Computed values

Q: What does r2SCAN on HSE06 geometries give for the C(O)–H(i) pair in ferroelectric orthorhombic HfO2 (charge 0, spin 1/2, on the O site with 3 Hf at a mean 2.10 Å, about C1 symmetry, nucleus: O with 4 Hf at 2.14 to 2.28 Å and 1 H at 2.34 Å, 2.73 Å from the atom with the most spin) (remark: this charge is never the stable one; the electron may be partly the host's own; in a test radical the isotropic part was over 25% off the all-electron value)?
A: The isotropic hyperfine parameter a for ¹⁷O is -9.31 MHz and the ¹⁷O anisotropic HFCC A_aniso (A∥ = A_iso + 2A_aniso) is -3.59 MHz.

Task: estimate the HSE result for the point defect Ni(Al) in alpha-Al2O3 in R-3c (charge -2, spin 1/2, about C1 symmetry, nucleus: O with 3 Al at 1.78 to 1.87 Å, 2.37 Å from the atom with the most spin).
Answer: isotropic hyperfine parameter a for ¹⁷O -3.90 MHz, ¹⁷O anisotropic HFCC A_aniso (A∥ = A_iso + 2A_aniso) -1.71 MHz, e²qQ/h for ¹⁷O 3.08 MHz, η 0.53, local spin population from Voronoi analysis 0.004 electrons and p-projected spin magnetization within the atom's PAW sphere 0.004 electrons

Task: estimate the HSE result for the point defect Ir(Zr) in m-ZrO2 (charge +3, spin 2, about C1 symmetry, nucleus: O with 1 Ir at 1.98 Å and 3 Zr at 2.21 to 2.46 Å, 1.98 Å from the atom with the most spin).
Answer: isotropic hyperfine parameter a for ¹⁷O -3.67 MHz, ¹⁷O anisotropic HFCC A_aniso (A∥ = A_iso + 2A_aniso) -2.91 MHz, e²qQ/h for ¹⁷O -4.87 MHz, η 0.20, local spin population from Voronoi analysis 0.137 electrons and s contribution to the site's PAW-sphere spin magnetisation 0.003 electrons